First-principles data

Pb2SnSSe2 in P-3m1, #164 was studied in DFT-PBEsol, where its frequency of the lowest Γ-point optical mode (negative values denote imaginary frequencies) equals 46.77 1/cm.
GaAuSTe in I2_12_12_1, #24 was studied in PET-OMAD-S (machine-learned potential), where its frequency of the lowest Γ-point optical mode (negative values denote imaginary frequencies) equals -28.69 1/cm.
Within DFT-PBEsol, Sn2CdPbS4 in C2/m, #12 is found to have a frequency of the lowest Γ-point optical mode (negative values denote imaginary frequencies) of 55.25 1/cm.
Within SevenNet-l3i5 (machine-learned potential), Al4InP5 in I-4, #82 is found to have a frequency of the lowest Γ-point optical mode (negative values denote imaginary frequencies) of 104.0 1/cm.
HfO2 in P4_2/nmc, #137 (+1.2% biaxial strain in the (100) plane) was studied in DFT-PBEsol (remark: doubtful: two programs disagree under PBEsol), where its frequency of the lowest Γ-point optical mode (negative values denote imaginary frequencies) equals -48.92 1/cm.
Within DFT-HSE06, AlHf2 in I4/mcm, #140 is found to have a frequency of the lowest Γ-point optical mode (negative values denote imaginary frequencies) of 83.80 1/cm.
SnZrS2Te2 in P3m1, #156 (+0.75% uniaxial strain along [11-20]) was studied in rVV10, where its frequency of the lowest Γ-point optical mode (negative values denote imaginary frequencies) equals 21.03 1/cm.
Al2ZnGeN4 in I-42m, #121 was studied in DFT-PBEsol, where its frequency of the lowest Γ-point optical mode (negative values denote imaginary frequencies) equals 187.7 1/cm, its one-third of the trace of the high-frequency dielectric tensor equals 5.301, its long-wavelength refractive index n∞ averaged over polarisation directions equals 2.302 and its birefringence (ne − no) equals -0.005.
Within DFT-PBEsol, Sb3S2 in R-3m, #166 is found to have a frequency of the lowest Γ-point optical mode (negative values denote imaginary frequencies) of 40.30 1/cm.
Within DFT-PBEsol, Ga3InAu4Hf4 in P-43m, #215 (at 2 GPa) is found to have a frequency of the lowest Γ-point optical mode (negative values denote imaginary frequencies) of 81.76 1/cm.
V2Se in P4/nmm was studied in rVV10, where its frequency of the lowest Γ-point optical mode (negative values denote imaginary frequencies) equals 44.16 1/cm.
GaNbTiC in P6_3mc, #186 was studied in PET-MAD-S 1.6 (machine-learned potential), where its frequency of the lowest Γ-point optical mode (negative values denote imaginary frequencies) equals 88.53 1/cm.